Simulation summary

Q: What does hybrid DFT (HSE06) give for the Be-Mn pair (Be(Ga)–Mn(Ga)) in gallium(III) nitride (charge +1, spin 1, about Cs symmetry, nucleus: Mn with 4 N at 1.72 to 1.84 Å, part of the defect and with the most spin) (remark: transition-metal guests' couplings missed their lab check; the orbital term is left out, and may be large)?
A: The principal ⁵⁵Mn hyperfine value (smallest in size) is -46.6 MHz, the principal ⁵⁵Mn hyperfine value (middle in size) is -57.6 MHz, the principal ⁵⁵Mn hyperfine value (largest in size) is -131 MHz and the core-polarization part of the isotropic ⁵⁵Mn hyperfine coupling is -270 MHz.